Relaxed structures from a DFT study of these cases:
- bis(ethylcyclopentadienyl)ruthenium adsorbed on a full inhibitor layer of bis(dimethylamino)dimethylsilane (bound by SiMe2(NMe2)2 + H* → SiC4H12N* + C2H7N; 1.9 per nm²) on a disordered RuO2 layer on Ru(0001), with 3.8 OH per nm² (a model of ruthenium's native oxide)
- the reaction O-H* + Ru(EtCp)2 → O-Ru(EtCp)* + EtCpH (Ru(EtCp)2 = bis(ethylcyclopentadienyl)ruthenium) at a full inhibitor layer of bis(dimethylamino)dimethylsilane (bound by SiMe2(NMe2)2 + H* → SiC4H12N* + C2H7N; 1.9 per nm²) on a disordered RuO2 layer on Ru(0001), with 3.8 OH per nm² (a model of ruthenium's native oxide)
- the reaction Ru(EtCp)2 → C14H17Ru* + H* (by C-H scission; Ru(EtCp)2 = bis(ethylcyclopentadienyl)ruthenium) at a full inhibitor layer of bis(dimethylamino)dimethylsilane (bound by SiMe2(NMe2)2 + H* → SiC4H12N* + C2H7N; 1.9 per nm²) on a disordered RuO2 layer on Ru(0001), with 3.8 OH per nm² (a model of ruthenium's native oxide)
- the reaction O-[C4H12NSi]* + Ru(EtCp)2 → O-Ru(EtCp)* + [C4H12NSi]EtCp (Ru(EtCp)2 = bis(ethylcyclopentadienyl)ruthenium) at a full inhibitor layer of bis(dimethylamino)dimethylsilane (bound by SiMe2(NMe2)2 + H* → SiC4H12N* + C2H7N; 1.9 per nm²) on a disordered RuO2 layer on Ru(0001), with 3.8 OH per nm² (a model of ruthenium's native oxide)
- bis(ethylcyclopentadienyl)ruthenium adsorbed on a full inhibitor layer of bis(dimethylamino)dimethylsilane (bound by SiMe2(NMe2)2 + H* → SiC4H12N* + C2H7N; 1.9 per nm²), less one molecule per cell, on a disordered RuO2 layer on Ru(0001), with 3.8 OH per nm² (a model of ruthenium's native oxide)
- the reaction Ru(EtCp)2 → C14H17Ru* + H* (by C-H scission; Ru(EtCp)2 = bis(ethylcyclopentadienyl)ruthenium) at a full inhibitor layer of bis(dimethylamino)dimethylsilane (bound by SiMe2(NMe2)2 + H* → SiC4H12N* + C2H7N; 1.9 per nm²), less one molecule per cell, on a disordered RuO2 layer on Ru(0001), with 3.8 OH per nm² (a model of ruthenium's native oxide)
- the reaction O-H* + Ru(EtCp)2 → O-Ru(EtCp)* + EtCpH (Ru(EtCp)2 = bis(ethylcyclopentadienyl)ruthenium) at a full inhibitor layer of bis(dimethylamino)dimethylsilane (bound by SiMe2(NMe2)2 + H* → SiC4H12N* + C2H7N; 1.9 per nm²), less one molecule per cell, on a disordered RuO2 layer on Ru(0001), with 3.8 OH per nm² (a model of ruthenium's native oxide)
- the reaction [C4H12NSi]* + Ru(EtCp)2 → EtCp* + [C4H12NSi]Ru(EtCp)* (Ru(EtCp)2 = bis(ethylcyclopentadienyl)ruthenium) at a full inhibitor layer of bis(dimethylamino)dimethylsilane (bound by SiMe2(NMe2)2 + H* → SiC4H12N* + C2H7N; 1.9 per nm²), less one molecule per cell, on a disordered RuO2 layer on Ru(0001), with 3.8 OH per nm² (a model of ruthenium's native oxide)

They can include metastable forms and reference structures, such as a clean host or a free molecule. Learned potentials proposed many of the starting structures, and made any amorphous part.

A slab (C22H46N2O35Ru92Si2, net moment 1 μB), relaxed in r2SCAN+rVV10 with the first 25 atoms held:
199
Lattice="13.485 0 0 -6.7425 11.6784 0 0 0 30" pbc="T T F"
Ru 1.348 0.779 6
Ru 4.045 0.779 6
Ru 6.742 0.779 6
Ru 9.439 0.779 6
Ru 12.136 0.779 6
Ru 0 3.114 6
Ru 2.697 3.114 6
Ru 5.394 3.114 6
Ru 8.091 3.114 6
Ru 10.788 3.114 6
Ru -1.349 5.45 6
Ru 1.348 5.45 6
Ru 4.045 5.45 6
Ru 6.742 5.45 6
Ru 9.439 5.45 6
Ru -2.697 7.786 6
Ru 0 7.786 6
Ru 2.697 7.786 6
Ru 5.394 7.786 6
Ru 8.091 7.786 6
Ru -4.046 10.121 6
Ru -1.349 10.121 6
Ru 1.348 10.121 6
Ru 4.045 10.121 6
Ru 6.742 10.121 6
Ru 5.385 1.558 8.03
Ru -1.351 3.897 8.046
Ru 1.335 3.894 8.024
Ru 4.022 3.909 8.037
Ru 9.43 3.878 8.008
Ru -2.678 6.223 8.034
Ru -0.023 6.243 8.031
Ru 2.731 6.246 8.044
Ru -4.041 8.545 8.038
Ru -1.35 8.57 8.041
Ru 1.359 8.57 8.036
Ru 6.744 8.56 8.021
Ru -5.38 10.917 8.036
Ru -2.704 10.894 8.036
Ru 0 10.895 8.049
Ru 0.003 1.542 8.08
Ru 10.796 1.538 8.061
Ru 2.665 1.566 8.071
Ru 8.098 1.56 8.082
Ru 6.75 3.878 8.058
Ru 5.409 6.212 8.073
Ru 8.074 6.237 8.054
Ru 4.075 8.591 8.073
Ru 2.713 10.884 8.099
Ru 5.397 10.918 8.066
Ru 9.442 5.421 10.037
Ru 1.35 5.526 10.006
Ru 6.665 0.741 10.117
Ru 4.021 0.873 10.1
Ru 5.408 3.082 10.088
Ru 10.717 3.06 10.059
Ru -0.041 3.199 10.089
Ru 2.593 3.19 10.125
Ru 6.768 5.355 10.137
Ru -2.69 7.738 10.094
Ru 5.432 7.698 10.147
Ru -0.014 7.801 10.095
Ru 2.785 7.8 10.113
Ru 8.167 7.779 10.128
Ru 1.255 10.043 10.132
Ru -3.992 10.071 10.101
Ru -1.299 10.126 10.139
Ru 6.824 10.257 10.07
Ru 1.321 0.826 10.217
Ru 9.458 0.836 10.184
Ru 12.186 0.85 10.229
Ru 8.126 3.056 10.207
Ru -1.31 5.433 10.186
Ru 4.099 5.447 10.154
Ru 4.249 10.059 10.283
O 2.608 10.789 11.382
O 9.53 2.45 11.7
O -0.621 4.24 11.841
O -2.771 9.867 11.8
O 1.219 6.113 11.937
O 6.339 0.603 12.024
O 3.917 1.297 11.994
O 9.547 5.088 11.953
O 5.684 7.385 12.048
O 2.23 3.472 12.093
O 8.439 7.644 12.123
O 3.04 7.998 12.104
O 12.044 1.236 12.183
O 6.832 4.759 12.242
Ru 6.815 8.929 12.234
O 1.289 1.029 12.258
Ru 6.538 2.526 12.325
O 5.066 9.976 12.25
Ru 4.099 3.189 12.443
O 4.154 5.241 12.413
Ru 6.488 11.411 12.371
Ru -3.96 11.485 12.351
Ru -0.241 7.543 12.627
Ru -3.032 8.031 12.617
Ru 1.693 9.382 12.623
Ru -2.124 5.499 12.714
Ru -0.848 10.44 12.774
O -5.453 10.273 12.939
Ru 0.924 4.641 13.161
Ru 8.257 5.788 13.225
Ru 2.658 6.416 13.247
Ru 5.793 5.967 13.466
H 7.869 0.754 13.648
O -1.434 8.685 13.563
Ru 9.496 2.727 13.651
O -0.49 5.914 13.721
O 0.763 10.601 13.722
O 7.786 1.724 13.765
O 5.297 2.731 13.754
O 11.073 3.908 13.804
O -3.401 6.532 13.815
O 1.316 7.852 13.806
O -2.501 11.189 13.85
Ru 11.889 2.093 14.075
O 8.396 4.145 14.224
H 4.384 7.944 14.155
O 10.255 1.141 14.271
O 7.186 6.984 14.308
O 12.934 0.352 14.394
O 4.273 7.01 14.394
O 0.172 3.202 14.45
O 2.223 5.05 14.523
H 6.389 4.099 14.886
H 5.677 11.381 14.896
O 5.727 4.806 14.969
H -4.577 9.244 15.173
H 6.268 8.97 15.346
H -3.091 8.363 15.528
Si -2.733 10.854 15.471
H 2.003 0.587 15.568
H 3.448 1.57 15.797
C -3.656 9.265 15.766
H 5.852 1.187 15.948
H -1.562 5.796 15.861
H 7.322 0.214 15.963
Si -0.191 3.68 16.001
H 10.357 4.155 16.019
H 0.423 9.472 16.015
C 2.987 0.613 16.05
N 11.812 2.61 16.151
H 0.138 6.092 16.226
N -1.2 10.8 16.229
H 3.777 8.454 16.281
C 5.842 9.328 16.276
C 6.331 0.327 16.418
C -0.701 5.416 16.407
H 9.732 2.555 16.495
H -1.109 8.714 16.469
C 10.563 3.26 16.599
H 7.103 5.897 16.569
C -0.49 9.598 16.613
H -0.527 0.921 16.709
H 11.201 0.689 16.779
H 4.306 5.371 16.845
C 4.531 9.043 16.781
H -3.957 9.2 16.816
C 12.015 1.395 16.964
H 2.003 3.807 16.962
H 2.845 0.574 17.134
H 1.4 2.168 17.196
C 1.118 3.216 17.214
H -5.928 10.443 17.197
H 5.772 3.424 17.309
C 6.544 10.077 17.277
H 6.467 0.545 17.487
H -0.922 5.435 17.48
C 6.931 6.2 17.593
H 4.094 3.012 17.658
H 10.643 3.529 17.657
H -0.198 9.646 17.671
H 2.03 8.142 17.839
C 4.568 5.128 17.876
H 12.021 1.651 18.028
C 4.929 3.643 17.966
H 8.813 7.281 18.139
Ru 6.039 8.128 18.067
C 4.412 9.614 18.088
H 0.813 3.488 18.229
C 5.719 5.971 18.324
C 7.826 6.945 18.42
C 5.662 10.248 18.39
H 3.697 5.341 18.504
H 2.556 10.473 18.633
C 2.36 8.342 18.86
C 3.182 9.624 18.94
H 5.212 3.365 18.985
H 2.957 7.491 19.189
H 5.894 10.766 19.311
H 1.47 8.411 19.488
C 5.878 6.587 19.607
C 7.172 7.193 19.668
H 3.472 9.817 19.977
H 5.136 6.594 20.393
H 7.58 7.744 20.503

A slab (C8H28N2O35Ru91Si2, net moment 1.8 μB), relaxed in r2SCAN+rVV10 with the first 25 atoms held:
166
Lattice="13.485 0 0 -6.7425 11.6784 0 0 0 25" pbc="T T F"
Ru 1.348 0.779 6
Ru 4.045 0.779 6
Ru 6.742 0.779 6
Ru 9.439 0.779 6
Ru 12.136 0.779 6
Ru 0 3.114 6
Ru 2.697 3.114 6
Ru 5.394 3.114 6
Ru 8.091 3.114 6
Ru 10.788 3.114 6
Ru -1.349 5.45 6
Ru 1.348 5.45 6
Ru 4.045 5.45 6
Ru 6.742 5.45 6
Ru 9.439 5.45 6
Ru -2.697 7.786 6
Ru 0 7.786 6
Ru 2.697 7.786 6
Ru 5.394 7.786 6
Ru 8.091 7.786 6
Ru -4.046 10.121 6
Ru -1.349 10.121 6
Ru 1.348 10.121 6
Ru 4.045 10.121 6
Ru 6.742 10.121 6
Ru 5.385 1.559 8.031
Ru -1.351 3.898 8.047
Ru 1.336 3.895 8.024
Ru 4.022 3.908 8.039
Ru 9.43 3.879 8.01
Ru -2.678 6.224 8.034
Ru -0.023 6.243 8.031
Ru 2.731 6.246 8.046
Ru -4.04 8.544 8.036
Ru -1.349 8.57 8.041
Ru 1.36 8.57 8.036
Ru 6.743 8.557 8.019
Ru -5.38 10.919 8.032
Ru -2.705 10.895 8.035
Ru -0.001 10.895 8.048
Ru 0.007 1.541 8.081
Ru 10.793 1.541 8.061
Ru 2.663 1.565 8.072
Ru 8.098 1.56 8.082
Ru 6.749 3.88 8.059
Ru 5.408 6.213 8.074
Ru 8.074 6.236 8.053
Ru 4.074 8.591 8.073
Ru 2.712 10.885 8.101
Ru 5.393 10.917 8.061
Ru 9.441 5.422 10.038
Ru 1.35 5.525 10.008
Ru 6.665 0.742 10.115
Ru 4.022 0.875 10.104
Ru 5.409 3.082 10.092
Ru 10.715 3.064 10.062
Ru -0.038 3.2 10.088
Ru 2.593 3.189 10.125
Ru 6.765 5.36 10.138
Ru -2.69 7.739 10.091
Ru 5.434 7.703 10.149
Ru -0.012 7.8 10.096
Ru 2.786 7.799 10.117
Ru 8.167 7.781 10.122
Ru 1.254 10.044 10.131
Ru -3.992 10.071 10.096
Ru -1.3 10.125 10.141
Ru 6.821 10.251 10.055
Ru 1.315 0.825 10.247
Ru 9.457 0.84 10.189
Ru 12.18 0.852 10.215
Ru 8.125 3.059 10.207
Ru -1.312 5.433 10.191
Ru 4.098 5.45 10.157
Ru 4.246 10.063 10.279
O 2.606 10.786 11.382
O 9.529 2.458 11.706
O -0.621 4.235 11.84
O -2.765 9.866 11.796
O 1.22 6.105 11.943
O 6.346 0.613 12.024
O 3.928 1.308 11.997
O 9.541 5.096 11.957
O 2.239 3.478 12.093
O 5.689 7.393 12.052
O 8.448 7.653 12.116
O 3.042 7.993 12.108
O 12.063 1.244 12.16
O 6.822 4.778 12.239
Ru 6.823 8.934 12.232
O 5.085 10 12.244
O 1.309 1.055 12.28
Ru 6.549 2.533 12.332
Ru 6.522 11.426 12.344
Ru -3.945 11.49 12.343
Ru 4.107 3.199 12.446
O 4.154 5.248 12.425
Ru -0.242 7.53 12.624
Ru -3.025 8.028 12.616
Ru 1.691 9.375 12.617
Ru -2.126 5.492 12.72
Ru -0.844 10.445 12.771
O -5.433 10.275 12.921
Ru 0.925 4.632 13.163
Ru 8.249 5.805 13.219
Ru 2.656 6.414 13.259
Ru 5.787 5.976 13.481
O -1.429 8.686 13.556
H 7.871 0.747 13.652
Ru 9.518 2.699 13.667
O -0.491 5.904 13.724
O 0.768 10.6 13.712
O 7.796 1.716 13.775
O 5.314 2.761 13.755
O 11.084 3.885 13.81
O -3.399 6.532 13.816
O 1.31 7.849 13.803
O -2.489 11.196 13.845
Ru 11.895 2.067 14.06
O 10.278 1.075 14.216
O 8.399 4.131 14.168
H 4.368 7.945 14.23
O 7.193 7.005 14.297
O 12.898 0.282 14.374
O 0.18 3.171 14.445
O 4.26 7.001 14.418
O 2.212 5.044 14.529
H 5.503 11.335 14.717
H 6.407 4.154 14.944
O 5.72 4.839 14.998
H -4.638 9.358 15.159
H -3.199 8.4 15.503
Si -2.723 10.871 15.471
H 2.101 0.706 15.557
H -1.588 5.719 15.847
C -3.719 9.325 15.752
H 3.584 1.613 15.852
H 0.372 9.351 15.948
H 7.371 0.097 15.958
H 5.94 1.126 15.992
Si -0.186 3.628 16.002
H 10.364 4.061 16.04
C 3.072 0.671 16.064
N 11.831 2.528 16.146
H 0.098 6.041 16.248
N -1.187 10.744 16.216
C 6.391 0.234 16.429
C -0.733 5.351 16.408
H -1.185 8.652 16.407
H 9.749 2.443 16.469
C 10.572 3.154 16.6
C -0.525 9.504 16.562
H 12.981 0.823 16.658
H 11.219 0.615 16.779
H -4.02 9.26 16.802
C 12.051 1.305 16.946
H 2.019 3.739 16.97
H 2.897 0.607 17.141
H 1.382 2.119 17.231
C 1.118 3.172 17.223
H 6.55 0.411 17.502
H -0.975 5.361 17.476
H -0.217 9.515 17.617
H 10.636 3.398 17.665
H 12.088 1.558 18.01
H 0.808 3.468 18.229

A slab (C8H28N2O35Ru91Si2, net moment 0.7 μB), relaxed in r2SCAN+rVV10 with the first 25 atoms held:
166
Lattice="13.485 0 0 -6.7425 11.6784 0 0 0 25" pbc="T T F"
Ru 1.348 0.779 6
Ru 4.045 0.779 6
Ru 6.742 0.779 6
Ru 9.439 0.779 6
Ru 12.136 0.779 6
Ru 0 3.114 6
Ru 2.697 3.114 6
Ru 5.394 3.114 6
Ru 8.091 3.114 6
Ru 10.788 3.114 6
Ru -1.349 5.45 6
Ru 1.348 5.45 6
Ru 4.045 5.45 6
Ru 6.742 5.45 6
Ru 9.439 5.45 6
Ru -2.697 7.786 6
Ru 0 7.786 6
Ru 2.697 7.786 6
Ru 5.394 7.786 6
Ru 8.091 7.786 6
Ru -4.046 10.121 6
Ru -1.349 10.121 6
Ru 1.348 10.121 6
Ru 4.045 10.121 6
Ru 6.742 10.121 6
Ru 5.384 1.558 8.031
Ru -1.351 3.897 8.045
Ru 1.336 3.896 8.021
Ru 4.022 3.909 8.036
Ru 9.43 3.88 8.008
Ru -2.68 6.224 8.036
Ru -0.025 6.242 8.031
Ru 2.73 6.245 8.044
Ru -4.04 8.544 8.042
Ru -1.351 8.57 8.044
Ru 1.359 8.571 8.036
Ru 6.744 8.556 8.02
Ru -5.378 10.92 8.032
Ru -2.705 10.895 8.036
Ru 0.001 10.895 8.05
Ru 0.009 1.538 8.082
Ru 10.792 1.541 8.057
Ru 2.661 1.562 8.071
Ru 8.096 1.562 8.083
Ru 6.75 3.881 8.058
Ru 5.409 6.214 8.075
Ru 8.075 6.237 8.057
Ru 4.075 8.592 8.071
Ru 2.709 10.884 8.098
Ru 5.393 10.918 8.06
Ru 9.44 5.419 10.044
Ru 1.349 5.528 10.006
Ru 6.819 10.251 10.049
Ru 6.663 0.743 10.118
Ru 4.02 0.876 10.105
Ru 5.407 3.084 10.084
Ru 10.716 3.063 10.056
Ru -0.037 3.201 10.086
Ru 2.594 3.187 10.115
Ru 6.768 5.359 10.142
Ru -2.687 7.738 10.102
Ru -0.012 7.8 10.096
Ru 2.782 7.802 10.109
Ru 8.164 7.78 10.131
Ru 1.252 10.042 10.136
Ru -3.987 10.069 10.103
Ru -1.301 10.128 10.139
Ru 9.455 0.836 10.181
Ru 12.175 0.849 10.209
Ru 8.128 3.065 10.209
Ru -1.314 5.427 10.187
Ru 4.098 5.453 10.156
Ru 5.433 7.704 10.154
Ru 1.311 0.828 10.267
Ru 4.243 10.069 10.274
O 2.597 10.792 11.388
O 9.54 2.45 11.698
O -0.612 4.243 11.836
O -2.77 9.901 11.806
O 1.209 6.135 11.934
O 6.338 0.612 12.028
O 3.928 1.316 12.005
O 9.544 5.089 11.967
O 2.243 3.484 12.077
O 5.685 7.389 12.059
O 8.41 7.642 12.134
O 3.025 8.02 12.095
O 12.037 1.241 12.162
Ru 6.798 8.941 12.229
O 5.076 10.016 12.22
O 1.295 1.074 12.298
Ru 6.553 2.534 12.316
O 6.827 4.772 12.262
Ru 6.522 11.43 12.334
Ru 4.11 3.219 12.426
O 4.151 5.269 12.402
Ru -3.952 11.508 12.352
Ru -0.249 7.538 12.624
Ru -3.061 8.058 12.616
Ru 1.678 9.397 12.638
Ru -2.126 5.506 12.723
Ru -0.861 10.461 12.786
O -5.436 10.269 12.901
Ru 0.938 4.642 13.134
Ru 8.247 5.792 13.243
Ru 2.66 6.439 13.24
Ru 5.782 5.994 13.501
O -1.453 8.687 13.535
H 7.887 0.772 13.648
Ru 9.505 2.763 13.646
O 5.329 2.781 13.747
O -0.487 5.909 13.731
O 0.739 10.601 13.749
O 7.798 1.741 13.758
O 11.111 3.911 13.821
O -3.403 6.556 13.807
O 1.301 7.856 13.803
O -2.515 11.168 13.899
Ru 11.921 2.067 14.047
O 8.433 4.155 14.24
O 10.26 1.197 14.315
O 7.194 6.967 14.347
O 12.843 0.243 14.355
O 0.249 3.114 14.355
O 4.257 7.003 14.424
O 2.246 5.045 14.497
H 5.423 11.304 14.666
H 5.793 3.975 14.879
O 5.618 4.915 15.066
H 4.179 6.536 15.272
H 1.685 0.094 15.359
H -4.913 10.043 15.522
Si -2.675 11.136 15.568
H -1.964 7.763 15.752
H 5.829 1.178 15.879
H 4.231 1.885 15.881
H 0.076 9.11 15.886
C -4.504 10.989 15.883
Si 0.045 3.471 15.963
H -1.164 5.655 16.023
N 11.97 2.517 16.147
H 10.631 4.165 16.063
H -3.524 8.487 16.148
C 4.806 1.027 16.234
H 0.564 5.836 16.296
N -1.879 9.799 16.296
C -2.466 8.48 16.411
C -0.3 5.204 16.504
H -0.022 10.77 16.487
H 12.98 0.718 16.647
H 9.907 2.62 16.562
C 10.791 3.26 16.641
C -0.457 9.776 16.578
H 1.687 1.753 16.722
H 11.208 0.657 16.779
H 2.291 3.407 16.801
C 12.094 1.275 16.941
C 1.417 2.774 16.983
H -4.718 11.065 16.953
H 4.807 1.034 17.326
H -2.374 8.112 17.442
H -0.463 5.191 17.587
H -0.281 9.411 17.599
H 10.929 3.52 17.694
H 12.158 1.524 18.004
H 1.191 2.817 18.051

A slab (C22H46N2O35Ru92Si2, net moment 0.3 μB), relaxed in r2SCAN+rVV10 with the first 25 atoms held:
199
Lattice="13.485 0 0 -6.7425 11.6784 0 0 0 30" pbc="T T F"
Ru 1.348 0.779 6
Ru 4.045 0.779 6
Ru 6.742 0.779 6
Ru 9.439 0.779 6
Ru 12.136 0.779 6
Ru 0 3.114 6
Ru 2.697 3.114 6
Ru 5.394 3.114 6
Ru 8.091 3.114 6
Ru 10.788 3.114 6
Ru -1.349 5.45 6
Ru 1.348 5.45 6
Ru 4.045 5.45 6
Ru 6.742 5.45 6
Ru 9.439 5.45 6
Ru -2.697 7.786 6
Ru 0 7.786 6
Ru 2.697 7.786 6
Ru 5.394 7.786 6
Ru 8.091 7.786 6
Ru -4.046 10.121 6
Ru -1.349 10.121 6
Ru 1.348 10.121 6
Ru 4.045 10.121 6
Ru 6.742 10.121 6
Ru 10.8 1.54 8.044
Ru 5.391 1.562 8.022
Ru -1.348 3.897 8.036
Ru 1.338 3.894 8.01
Ru 4.026 3.904 8.036
Ru 6.747 3.892 8.049
Ru 9.43 3.885 8.006
Ru -2.686 6.23 8.034
Ru -0.026 6.241 8.022
Ru 2.731 6.242 8.037
Ru -1.357 8.569 8.044
Ru 1.359 8.571 8.033
Ru 6.751 8.559 8.05
Ru -2.711 10.89 8.038
Ru 0.01 1.531 8.087
Ru 2.656 1.562 8.065
Ru 8.093 1.554 8.062
Ru 5.408 6.223 8.087
Ru 8.073 6.248 8.066
Ru -4.045 8.547 8.063
Ru 4.085 8.593 8.075
Ru -5.378 10.912 8.05
Ru -0.001 10.894 8.051
Ru 2.711 10.87 8.078
Ru 5.399 10.914 8.079
Ru 10.72 3.06 10.036
Ru 9.433 5.425 10.041
Ru 1.35 5.535 9.992
Ru 6.677 0.751 10.1
Ru 9.452 0.834 10.145
Ru 4.032 0.882 10.076
Ru 5.431 3.078 10.087
Ru -0.038 3.202 10.074
Ru 2.582 3.176 10.118
Ru 6.768 5.373 10.143
Ru -2.684 7.739 10.118
Ru -0.014 7.805 10.08
Ru 2.781 7.807 10.091
Ru 1.255 10.045 10.131
Ru -3.976 10.056 10.137
Ru -1.293 10.129 10.134
Ru 6.82 10.232 10.097
Ru 12.179 0.851 10.226
Ru 8.119 3.05 10.158
Ru -1.313 5.416 10.154
Ru 4.093 5.456 10.153
Ru 5.463 7.728 10.168
Ru 8.133 7.797 10.178
Ru 1.305 0.85 10.316
Ru 4.249 10.085 10.297
O 2.58 10.808 11.388
O 9.5 2.36 11.598
O -0.612 4.292 11.805
O -2.791 9.955 11.844
O 9.474 5.065 11.94
O 1.183 6.23 11.884
O 6.464 0.631 12.022
O 3.956 1.307 11.957
O 2.225 3.539 12.085
O 5.664 7.457 12.143
O 3.014 8.078 12.067
O 12.051 1.321 12.18
O 5.012 10.152 12.244
O 1.281 1.177 12.316
Ru 4.102 3.253 12.316
O 6.837 4.792 12.268
O 4.16 5.288 12.342
O 8.292 7.694 12.296
Ru -3.988 11.554 12.328
Ru 6.615 2.561 12.387
Ru 6.537 11.504 12.366
Ru -0.274 7.629 12.617
Ru -3.134 8.114 12.627
Ru 6.667 9.03 12.572
Ru 1.677 9.44 12.649
Ru -2.173 5.526 12.668
Ru -0.855 10.474 12.765
O -5.427 10.395 13.032
Ru 0.921 4.731 13.083
Ru 2.643 6.48 13.195
Ru 8.23 5.826 13.256
Ru 9.19 2.899 13.51
Ru 5.747 5.937 13.477
O -1.511 8.718 13.544
O 10.971 3.827 13.552
O 5.185 2.69 13.693
O -0.544 5.969 13.656
O -3.434 6.557 13.778
O 1.305 7.879 13.804
O 0.718 10.604 13.792
H 7.787 0.807 13.854
O -2.361 11.29 13.891
O 7.639 1.769 13.992
Ru 12.001 2.225 14.047
O 10.242 1.574 14.3
O 4.229 6.929 14.279
H 3.818 9.273 14.325
O 12.922 0.484 14.39
O 0.272 3.317 14.383
O 8.435 4.284 14.436
O 2.21 5.108 14.462
H 7.087 7.711 14.577
H 5.46 3.837 14.657
O 7.186 6.733 14.69
C 6.026 9.286 14.678
H 5.568 11.536 14.803
O 5.697 4.746 14.956
C 4.637 9.523 14.982
H 4.237 7.104 15.255
H -3.922 9.122 15.266
H -4.849 11.643 15.334
H 2.73 1.49 15.538
Si -2.368 11.378 15.552
H -2.759 7.877 15.686
C 6.727 9.778 15.839
C 2.705 0.451 15.879
H 5.658 1.775 15.902
Si 0.018 3.873 15.931
H 10.533 4.378 15.874
H -1.382 5.963 15.881
H 6.73 0.39 15.99
H 0.332 6.309 16.024
C -3.215 8.804 16.043
H 7.794 9.767 15.981
N -1.486 2.859 16.115
H -0.478 8.633 16.059
C 4.471 10.216 16.222
H 2.921 11.658 16.16
C 5.736 0.748 16.26
C -0.455 5.62 16.331
N -2.216 9.824 16.279
H 2.374 10.023 16.38
H 9.931 2.845 16.518
C 10.763 3.551 16.538
H 4.261 5.508 16.555
H -0.375 1.171 16.701
Ru 5.368 8.307 16.723
C 3.146 10.73 16.705
C -0.975 9.282 16.794
C 5.798 10.366 16.766
H 2.467 0.438 16.946
H 11.357 1.041 16.914
H 2.247 3.924 16.862
H -3.797 8.569 16.947
C 12.212 1.705 16.998
H 6.87 5.781 16.988
C 1.332 3.393 17.139
H -0.286 10.082 17.061
H 1.559 2.332 17.173
C 4.704 6.227 17.229
H 2.091 6.804 17.209
H 5.656 0.752 17.351
H -0.55 5.673 17.422
C 6.101 6.347 17.487
H 10.884 3.924 17.56
H -1.162 8.684 17.697
H 6.056 10.831 17.706
H 12.308 2.034 18.04
C 3.996 7.172 18.03
H 1.042 3.726 18.139
C 2.507 7.273 18.105
H 2.182 8.316 18.086
C 3.033 10.972 18.205
C 6.274 7.366 18.464
H 2.05 11.377 18.451
H 10.521 0.005 18.564
C 4.979 7.879 18.8
H 3.17 10.049 18.766
H 7.214 7.699 18.879
H 2.266 5.545 19.4
H 0.864 6.628 19.374
C 1.955 6.591 19.358
H 4.78 8.658 19.521
H 2.322 7.082 20.262
